crystal & theory & dopant-induced volume change [Å^3] & energy remaining after the dopant is removed [eV] & absolute residual volume change after dopant removal [Å^3] \\
\hline
P substituting for Si on the film side of the interface between Si and amorphous Ti$_{0.50}$Si$_{0.50}$ (sample 1, site 9, coordinated by 6 Ti and 3 Si) & DFT-r2SCAN & -0.0684 & 0.0011 & 0.18 \\
sample 2 of the contact of amorphous Hf$_{0.50}$Si$_{0.50}$ on silicon with Si replaced by Sn at plane 4, site 1 (4 Si neighbours) & DFT-r2SCAN & 9.16 & 0.0011 & 0.021 \\
sample 26 of the contact of amorphous Ti$_{0.50}$Si$_{0.50}$ on silicon with Si replaced by B at plane 4, site 2 (4 Si neighbours) & DFT-r2SCAN & -12.6 & 0.0018 & 0.016 \\
P for Si in plane 2 (site 4, with 4 Si as neighbours) at a contact of amorphous Pt0.50Si0.50 on Si, sample 2 & DFT-r2SCAN & 0.183 & 0.00028 & 0.061 \\
indium dopant on germanium site 15 (surrounded by 5 Ti, 2 Ge and 2 Si) in an amorphous Ti$_{0.50}$(Si,Ge)0.50 contact layer on Si$_{0.5}$Ge$_{0.5}$ (wide sample 4) & DFT-r2SCAN & 3.87 & 0.00056 & 0.093 \\
C substituting for Si on the film side of the interface between Si and amorphous Ti$_{0.50}$Si$_{0.50}$ (sample 4, site 1, coordinated by 1 Ti and 3 Si) & DFT-r2SCAN & -13.4 & -0.00023 & 0.17 \\
substitutional Sn on Si site 10, coordinated by 4 Ti and 3 Si, on the film side of the interface between Si and amorphous Ti$_{0.50}$Si$_{0.50}$ (wide sample 10) & DFT-r2SCAN & 8.45 & 0.00048 & 0.40 \\
Si-site S at the junction of amorphous Ti$_{0.50}$Si$_{0.50}$ with Si (sample no. 13, layer 1, site no. 2, local environment: 2 Ti, 3 Si) & DFT-r2SCAN & 6.33 & 0.00015 & 0.41 \\
sample 2 of the contact of amorphous Ti$_{0.50}$Ge$_{0.50}$ on germanium with Ge replaced by Sb at plane 3, site 1 (4 Ge neighbours) & DFT-r2SCAN & 10.6 & 0.0010 & 0.13 \\
interstitial B in the amorphous film of an a-Ti$_{0.50}$(Si,Ge)0.50/Si$_{0.5}$Ge$_{0.5}$ contact (site 3, 3 Ti, 4 Ge and 1 Si neighbors, sample 16) & DFT-r2SCAN & 9.91 & 0.00067 & 0.25 \\
Ga substituting for Si in atomic layer 2 (site 2, coordinated by 1 Ti, 2 Ge and 2 Si) in sample 2 of an amorphous Ti$_{0.50}$(Si,Ge)0.50 contact on Si$_{0.5}$Ge$_{0.5}$ & DFT-r2SCAN & -3.09 & 0.0027 & 1.2 \\
Al for Si in plane 2 (site 1, with 2 Ge and 2 Si as neighbours) at a contact of amorphous Ti0.33(Si,Ge)0.67 on Si0.5Ge0.5, sample 3 & DFT-r2SCAN & 1.74 & 0.00051 & 0.18 \\
Ga for Si in plane 3 (site 2, with 4 Si as neighbours) at a contact of amorphous Ti0.50Si0.50 on Si, sample 1 & DFT-r2SCAN & -0.325 & 0.00049 & 0.17 \\
Si$_{0.5}$Ge$_{0.5}$/amorphous Ti$_{0.33}$(Si,Ge)0.67 interface (sample 4) with S in place of Si at site 2 of layer 4 (neighboring atoms: 3 Ge and 1 Si) & DFT-r2SCAN & 8.02 & 0.00060 & 0.14 \\
sample 2 of the contact of amorphous Mo$_{0.33}$Si$_{0.67}$ on silicon with Si replaced by Sn at plane 2, site 1 (4 Si neighbours) & DFT-r2SCAN & 8.11 & 0.00059 & 0.046 \\
As-on-Ge defect in atomic layer 4 (site 3, next to 1 Ge and 3 Si atoms) of the Si$_{0.5}$Ge$_{0.5}$/amorphous Ti$_{0.50}$(Si,Ge)0.50 junction, sample 2 & DFT-r2SCAN & 3.38 & 0.0046 & 1.2 \\